Calculated properties

Ge2Si2C (R3m, No. 160)
functional: DFT-r2SCAN
average DOS within approximately ±0.2 eV of the Fermi level: 0.101 states/eV per atom

HfTiSi (Ima2, No. 46)
functional: DFT-r2SCAN
average DOS within approximately ±0.2 eV of the Fermi level: 0.409 states/eV per atom

BaMgPd2Al2 (P-3m1, No. 164)
functional: DFT (LDA)
average DOS within approximately ±0.2 eV of the Fermi level: 0.572 states/eV per atom

MoAl (Pmma)
functional: revTPSS
average DOS within approximately ±0.2 eV of the Fermi level: 0.568 states/eV per atom
average Fermi velocity: 5.379 10⁵ m/s

NiAs-type ScTe (P63/mmc), +3% uniaxial strain along [11-20], other dimensions held
functional: DFT-HSE06
average DOS within approximately ±0.2 eV of the Fermi level: 0.529 states/eV per atom

magnesium silver antimonide (P6_3mc, No. 186)
functional: MGGAC
average DOS within approximately ±0.2 eV of the Fermi level: 0.083 states/eV per atom

ZrRhNiCu (Pmmm, No. 47), +1.5% [001] uniaxial strain
functional: SG4
average DOS within approximately ±0.2 eV of the Fermi level: 0.269 states/eV per atom
average Fermi velocity: 3.186 10⁵ m/s
elastic strain energy: 1.568 meV atom⁻¹
uniaxial stress σ (positive in tension): 2.677 GPa

Nb2CuCS2 (P3m1, No. 156), external pressure of 5 GPa
functional: DFT-r2SCAN
average DOS within approximately ±0.2 eV of the Fermi level: 0.246 states/eV per atom

Si3C (P3m1, No. 156), external pressure of 15 GPa
functional: DFT-HSE06
average DOS within approximately ±0.2 eV of the Fermi level: 0.236 states/eV per atom
average Fermi velocity: 7.063 10⁵ m/s

PtAl4 (R-3m)
functional: r2SCAN-L
average DOS within approximately ±0.2 eV of the Fermi level: 0.387 states/eV per atom

ordered BaSr0.5Ca0.5Sb (P-4m2, No. 115)
functional: HISS
remark: doubtful: the average over energy may be far from the value at the Fermi level itself, and can even change the other way
average DOS within approximately ±0.2 eV of the Fermi level: 1.454 states/eV per atom

CuAl3 (P2_1/m, No. 11)
functional: DFT (LDA)
average DOS within approximately ±0.2 eV of the Fermi level: 0.328 states/eV per atom

NiAs-type palladium monotelluride, -2.25% [0001] uniaxial strain
functional: r2SCAN+SOC
average DOS within approximately ±0.2 eV of the Fermi level: 0.524 states/eV per atom
average Fermi velocity: 5.416 10⁵ m/s
elastic strain energy: 3.628 meV atom⁻¹
uniaxial stress σ (positive in tension): -2.448 GPa

Re3Se4Te2 (P-3m1)
functional: DFT (LDA)
average DOS within approximately ±0.2 eV of the Fermi level: 0.760 states/eV per atom

Nb2Cr3Mo (R-3m), +0.5% biaxial strain in the (0001) plane
functional: r2SCAN+SOC
average DOS within approximately ±0.2 eV of the Fermi level: 1.078 states/eV per atom
elastic strain energy: 0.721 meV atom⁻¹
average in-plane stress (tensile positive): 1.416 GPa

MnNi3Ga2 (P-3m1, No. 164)
functional: DFT (LDA)
average DOS within approximately ±0.2 eV of the Fermi level: 0.602 states/eV per atom
spin polarization near the Fermi level: -28.88 %
largest local magnetic moment (spin contribution): 2.993 Bohr magnetons

NbW3 (Immm, No. 71), external pressure of 8 GPa
functional: DFT-HSE06
average DOS within approximately ±0.2 eV of the Fermi level: 0.297 states/eV per atom
average Fermi velocity: 9.316 10⁵ m/s

AuCu4In (F-43m)
functional: r2SCAN+SOC
average DOS within approximately ±0.2 eV of the Fermi level: 0.379 states/eV per atom

NbIrAgAl (F-43m, No. 216)
functional: MN15-L
average DOS within approximately ±0.2 eV of the Fermi level: 0.362 states/eV per atom
average Fermi velocity: 1.697 10⁵ m/s

Sn3Si4C3 (R3m, No. 160), under biaxial strain of +2% in the (0001) plane
functional: r2SCAN+SOC
remark: doubtful
average DOS within approximately ±0.2 eV of the Fermi level: 0.104 states/eV per atom
elastic strain energy: 7.594 meV atom⁻¹

LaRhCo2 (R-3m, No. 166)
functional: DFT-PBEsol
average DOS within approximately ±0.2 eV of the Fermi level: 1.187 states/eV per atom
average Fermi velocity: 2.158 10⁵ m/s
spin polarization near the Fermi level: -62.35 %
shear modulus (VRH average): 43.30 GPa
isotropic Young's modulus in the Voigt–Reuss–Hill (VRH) scheme: 115.7 GPa
second-order elastic constant C11: 271.1 GPa

Ir2Zn3 (P-3m1, No. 164)
functional: DFT-r2SCAN
remark: doubtful
average DOS within approximately ±0.2 eV of the Fermi level: 0.519 states/eV per atom

SnGeSi (P-3m1, No. 164), shear strain of +3.6% between the [11-20] and [1-100] directions
functional: DFT-r2SCAN
average DOS within approximately ±0.2 eV of the Fermi level: 0.028 states/eV per atom
elastic strain energy: 4.645 meV atom⁻¹
shear stress component: 1.617 GPa

CuIn (P6_3/mmc, No. 194), +3% [1-100] uniaxial strain, lateral dimensions fixed
functional: DFT-PBEsol
average DOS within approximately ±0.2 eV of the Fermi level: 0.441 states/eV per atom
average Fermi velocity: 10.13 10⁵ m/s
elastic strain energy: 4.877 meV atom⁻¹
uniaxial stress σ (positive in tension): 2.831 GPa

MoGeO2 (C2/m, No. 12), under biaxial strain of -1% in the (010) plane
functional: DFT-r2SCAN
remark: doubtful
average DOS within approximately ±0.2 eV of the Fermi level: 0.327 states/eV per atom
elastic strain energy: 1.776 meV atom⁻¹

Ir2Ni (P-3m1), +2% uniaxial strain along [11-20]
functional: DFT-HSE06
average DOS within approximately ±0.2 eV of the Fermi level: 0.514 states/eV per atom
spin polarization near the Fermi level: 11.66 %
largest local magnetic moment (spin contribution): 1.265 Bohr magnetons
elastic strain energy: 7.565 meV atom⁻¹
uniaxial stress σ (positive in tension): 8.911 GPa

yuanjiangite (AuSn)
functional: r2SCAN+D3(BJ)
average DOS within approximately ±0.2 eV of the Fermi level: 0.312 states/eV per atom
average Fermi velocity: 12.10 10⁵ m/s

ordered CaMg1.5Zn0.5 (R-3m, No. 166)
functional: DFT (LDA)
average DOS within approximately ±0.2 eV of the Fermi level: 0.715 states/eV per atom

TaPt2SSe5 (P3m1), at 3 GPa
functional: OFR2
average DOS within approximately ±0.2 eV of the Fermi level: 0.302 states/eV per atom

Ru2Rh (P6_3/mmc, No. 194)
functional: DFT-HSE06
average DOS within approximately ±0.2 eV of the Fermi level: 0.785 states/eV per atom

HfIn3N4 (Pm-3m, No. 221), under biaxial strain of +0.8% in the (110) plane
functional: TPSS
average DOS within approximately ±0.2 eV of the Fermi level: 0.269 states/eV per atom
elastic strain energy: 1.054 meV atom⁻¹
average in-plane stress (tensile positive): 2.042 GPa

La2Rh2Ag (P2/m, No. 10), under biaxial strain of +1.2% in the (001) plane
functional: BEEF-vdW
average DOS within approximately ±0.2 eV of the Fermi level: 0.600 states/eV per atom